Formula	System	Method	Remark	Result
Ga vacancy near the interface of Al2O3 on GaN(0001)	6.1 Å into GaN from interface 1, Ga-face GaN (0001) / Al2O3, 4-fold N coordination	TASK	one site in one model; a metastable level in HSE06; the defect moves or rebonds away from this site; not converged with the cell's size; a broken-symmetry spin state; the same calculation in HSE06 missed its lab check	+2/+1 CTL relative to the GaN VBM 0.29 eV
N vacancy with added O near the interface of SiO2 on the polar faces of GaN	SiO2/GaN interface 1, gallium-polar (0001) orientation of the GaN, 1.3 Å into the GaN	TASK	one site in one model; the same calculation in HSE06 missed its lab check	+1/0 CTL relative to the GaN VBM 2.05 eV; 0/-1 CTL relative to the GaN VBM 2.75 eV
N vacancy near the interface of Si3N4 on polar GaN surfaces	interface 2, GaN (000-1) (N face)/amorphous Si3N4, d = 5.3 Å into the Si3N4, site bonded to 3 Si atoms	HISS	one site in one model; a metastable level in HSE06; includes a wider rearrangement of the stack; the defect moves or rebonds away from this site; the same calculation in HSE06 missed its lab check	+2/+1 CTL relative to the GaN VBM 1.44 eV